* CoNiSi4 [Pmmn], (100) surface, 5.7 Å film: DFT-LDA density of electronic states g(E) within roughly 0.2 eV on either side of the Fermi level 0.491 states/eV per atom
* rock salt NbC [Fm-3m, No. 225], (110)-oriented surface, 7.9 Å thick film: DFT (PBE) density of electronic states g(E) within roughly 0.2 eV on either side of the Fermi level 0.513 states/eV per atom
* ordered Hf0.5Ti0.5Si, slab model of the (010) surface, with a thickness of about 10 Å, orientation given in the ordered crystal's own axes: DFT (PBE) density of electronic states g(E) within roughly 0.2 eV on either side of the Fermi level 0.708 states/eV per atom
* TaSi2 [I4/mmm, No. 139], (001)-oriented surface, 8.2 Å thick film: r2SCAN meta-GGA density of electronic states g(E) within roughly 0.2 eV on either side of the Fermi level 0.361 states/eV per atom
* PtCuAl4 [R-3m, No. 166]: DFT (PBE) density of electronic states g(E) within roughly 0.2 eV on either side of the Fermi level 0.343 states/eV per atom
* TaSiC2 [P3m1, No. 156], (11-20)-oriented surface, 9.7 Å thick film: DFT-LDA density of electronic states g(E) within roughly 0.2 eV on either side of the Fermi level 0.317 states/eV per atom
* WGeSi [C2/m, No. 12], (100)-oriented surface, 4.1 Å thick film: DFT (PBEsol) density of electronic states g(E) within roughly 0.2 eV on either side of the Fermi level 0.527 states/eV per atom
* NbS2 [P4_2/mnm, No. 136]: DFT-LDA density of electronic states g(E) within roughly 0.2 eV on either side of the Fermi level 0.505 states/eV per atom
* CoAl6 [Immm, No. 71], (110)-oriented surface, 11.3 Å thick film: DFT-LDA density of electronic states g(E) within roughly 0.2 eV on either side of the Fermi level 0.465 states/eV per atom
* fcc Co, (001)-oriented surface, 19.0 Å thick film: RPBE density of electronic states g(E) within roughly 0.2 eV on either side of the Fermi level 1.124 states/eV per atom, spin polarization near E_F -75.02 %, max. atomic spin moment m_s 1.844 Bohr magnetons
* Th2CoN3 [Immm, No. 71], (100)-oriented surface, 3.5 Å thick film: r2SCAN meta-GGA density of electronic states g(E) within roughly 0.2 eV on either side of the Fermi level 0.432 states/eV per atom, spin polarization near E_F 31.47 %, max. atomic spin moment m_s 1.102 Bohr magnetons
* CoNiB2 [Amm2, No. 38], (010)-oriented surface, 7.3 Å thick film: DFT-LDA density of electronic states g(E) within roughly 0.2 eV on either side of the Fermi level 0.615 states/eV per atom
* Li2ZnSi3 [P3m1, No. 156]: DFT (PBEsol) density of electronic states g(E) within roughly 0.2 eV on either side of the Fermi level 0.201 states/eV per atom
* HfZrSe2Te2 [P2/m, No. 10]: DFT-LDA density of electronic states g(E) within roughly 0.2 eV on either side of the Fermi level 0.177 states/eV per atom
* HfMoCN [P3m1, No. 156]: DFT (PBE) density of electronic states g(E) within roughly 0.2 eV on either side of the Fermi level 0.343 states/eV per atom, Fermi-surface average of v_F 3.634 10⁵ m/s
* C3Si5 [R3m, No. 160], (11-20)-oriented surface, 4.8 Å thick film: WC density of electronic states g(E) within roughly 0.2 eV on either side of the Fermi level 0.255 states/eV per atom
* VSSe [P6_3mc, No. 186], free-standing 2D crystal, 1 ML: MS2 (remark: doubtful) density of electronic states g(E) within roughly 0.2 eV on either side of the Fermi level 0.809 states/eV per atom
* Li2Mg4CoAu [R-3m], (11-20) surface, 4.5 Å film: DFT (PBEsol) density of electronic states g(E) within roughly 0.2 eV on either side of the Fermi level 0.559 states/eV per atom
* TaMo5 [Cmmm, No. 65]: DFT (PBEsol) density of electronic states g(E) within roughly 0.2 eV on either side of the Fermi level 0.532 states/eV per atom
* AgNiAl [I4mm], (110) surface, 4.2 Å film: DFT (PBE) density of electronic states g(E) within roughly 0.2 eV on either side of the Fermi level 0.583 states/eV per atom
* delta1-MoN: r2SCAN meta-GGA density of electronic states g(E) within roughly 0.2 eV on either side of the Fermi level 0.533 states/eV per atom, Fermi-surface average of v_F 6.453 10⁵ m/s
* LaIn3 [Pm-3m, No. 221], (111)-oriented surface, 5.5 Å thick film: PBE+D3(BJ) density of electronic states g(E) within roughly 0.2 eV on either side of the Fermi level 0.549 states/eV per atom
* TiTaNbMo3 [Cmm2, No. 35], (010)-oriented surface, 4.5 Å thick film: r²SCAN+rVV10 density of electronic states g(E) within roughly 0.2 eV on either side of the Fermi level 0.995 states/eV per atom
* Ta2NbN3 [P-62m, No. 189], (10-10)-oriented surface, 18.0 Å thick film: DFT (PBEsol) density of electronic states g(E) within roughly 0.2 eV on either side of the Fermi level 0.311 states/eV per atom